Crystal  Space group  System  Method  Remark  Result  experiment
tetragonal AgNi₂AlO₄  I-42m, tetragonal  +2.4% biaxial strain in the (110) plane  LDA+U  doubtful: the cell isn't fully relaxed  volume 11.3 Å³/atom  -
orthorhombic MgMoO₄  Cmcm, orthorhombic  -  optPBE-vdW  -  hole mass (harmonic mean over directions) 1.458 m_e; shear modulus (Hill average) 41.34 GPa; Young's modulus (Hill average) 101.5 GPa; Poisson's ratio (Hill average) 0.227; longitudinal speed of sound in a polycrystal 5.556 km/s  -
orthorhombic MgZrTiO₅  Cmc2₁, orthorhombic  at 8 GPa  r²SCAN  -  longest distance from Ti to its first shell of neighbours 2.150 Å; change in volume -4.452 %  -
tetragonal SrCu₂O₂  I4₁/amd, tetragonal  -  HSE06  -  theoretical smallest direct gap 3.189 eV  band gap 3.3 eV (tetragonal, direct)
rhombohedral AgLaTe₂  R-3m, rhombohedral  -  r²SCAN  -  density 6.566 g/cm³; mean distance to the nearest neighbour 3.145 Å; lattice constant a 4.615 Å; lattice constant c 20.65 Å; mean distance from the Ag site to its 6 nearest neighbours 3.117 Å  -
monoclinic Pb₂SnSe₃  P2₁/m, monoclinic  -  PBEsol  -  density 7.694 g/cm³; mean distance to the nearest neighbour 3.003 Å; lattice constant a 7.416 Å; lattice constant b 4.277 Å; lattice constant c 10.48 Å; β of the conventional cell 90.06 °  -
tetragonal V₃Te₂  I4/mmm, tetragonal  -  HSE06  -  density of states within about 0.2 eV of the Fermi level 0.565 states/eV per atom  -
RbKCl2  Fm-3m  -  TPSS  -  hole mass (harmonic mean over directions) 1.540 m_e  -
tetragonal Mn₂FePb  P4/mmm, tetragonal  -  SevenNet-0 (machine-learned potential)  -  volume 15.7 Å³/atom  -
trigonal ordered La₃CuSi₀.₅Ge₀.₅Se₇  P3, trigonal  -  r²SCAN  -  hole mass (harmonic mean over directions) 0.921 m_e; highest zone-centre vibration of the computed cell 435.0 cm⁻¹; energy of mixing from La3CuSiSe7 and La3CuGeSe7 in the P63 structure 0.147 meV/atom  -
trigonal Ba₂ZnF₆  P-3m1, trigonal  -  r²SCAN  -  volume 14.5 Å³/atom  -
CdIn2SnAs4  I-42m  -  HISS+SOC  -  theoretical smallest direct gap 0.605 eV; hole mass (harmonic mean over directions) 0.088 m_e  -
tetragonal BaSrZn  P4/mmm, tetragonal  on the lattice of BaCaZn  r²SCAN  -  resistivity times mean free path, ρλ (along c) 25.99 10⁻¹⁶ Ω m²  -
tetragonal ordered MgS₀.₅Se₀.₂₅Te₀.₂₅  I-42m, tetragonal  -  SevenNet-l3i5 (machine-learned potential)  -  volume 26.5 Å³/atom  -
rhombohedral Ga₄AlBN₆  R3, rhombohedral  at 8 GPa  HSE06  -  lattice constant a 5.254 Å; lattice constant c 14.75 Å; density 5.661 g/cm³; mean distance to the nearest neighbour 1.760 Å; shortest distance from Ga to its first shell of neighbours 1.858 Å; longest distance from Ga to its first shell of neighbours 1.962 Å  -
tetragonal ordered Sr₂.₅Ca₀.₅MgAg₂  I4/mmm, tetragonal  -  HSE06  -  theoretical band gap 0.00 eV  -
rhombohedral KSr₂O₆I  R-3, rhombohedral  +0.75% biaxial strain in the (11-20) plane  r²SCAN  -  lattice constant c 14.25 Å; density 4.666 g/cm³; mean distance to the nearest neighbour 2.074 Å; shortest distance from K to its first shell of neighbours 2.557 Å; longest distance from K to its first shell of neighbours 2.603 Å; strain normal to the (11-20) plane -0.643 %  -
SrCaNi2Ag2Si4  C222  -  HISS  -  bulk modulus 98 GPa  -
VMo7  P4/mmm  -  r2SCAN+SOC  -  volume 15.3 Å³/atom  -
LaYO2H2  P-4m2  1 + 1 superlattice  r2SCAN+D3(BJ)  -  mean electronic relative permittivity 4.498; long-wavelength refractive index (mean over directions) 2.121; birefringence (extraordinary less ordinary index) 0.002  -
BaSrMgWO6  F-43m  at 7.5 GPa  HSE06  -  theoretical band gap 4.42 eV  -
orthorhombic LaAuOS  Cmme, orthorhombic  -  PBEsol  -  formation energy -2.06 eV/atom  -
monoclinic Mg₆SSe₅  C2/m, monoclinic  -  PBEsol  -  hole mass (harmonic mean over directions) 0.368 m_e; shear modulus (Hill average) 45.70 GPa; Young's modulus (Hill average) 111.6 GPa; Poisson's ratio (Hill average) 0.221; longitudinal speed of sound in a polycrystal 5.638 km/s  -
tetragonal rutile SnO₂  -  +2.4% biaxial strain in the (110) plane  r²SCAN  -  theoretical band gap 1.28 eV  unstrained SnO2 (P42/mnm): band gap 3.5 eV (approximate)